Simulation summary

Formula, System, Theory, Remark, Result
dimer-reconstructed Si(100)-(2×1) surface with each dimer atom capped by one Br, "etch step (*Si)2(*SiBr)SiBr + Br(g) → (*Si)2SiBr2 + *SiBr• (Br• breaking the Si-Si dimer bond), 1.18 nm² surface cell", r2SCAN+rVV10, not checked against measurements; without the halogen atom's spin-orbit coupling, adsorption energy before reaction (negative if bound) -0.37 eV
α-cristobalite SiO2(101) with 4.9 single silanols per nm², "etch step (*O)3Si(OH) + HF(g) → (*O)3SiF + H2O(g) (HF replacing OH), 1.63 nm² cell", rev-vdW-DF2//r2SCAN+rVV10, not checked against measurements, "adsorption energy before reaction (negative if bound) -0.63 eV; reaction energy (from the separated reactants to the separated products) -0.20 eV; reaction energy (from the separated reactants to the separated products, at the best site found) -0.30 eV; reaction energy (from the separated reactants to the adsorbed products, before desorption) -0.53 eV; desorption energy of the gaseous product 0.32 eV"